PET-OMat-S (machine-learned potential) run on orthorhombic Ag₂GeS₄Sb (Pmn2₁), N substitutional on S (site 2 of 3), 1-in-16 replacement finished: substitution energy = 1.24 eV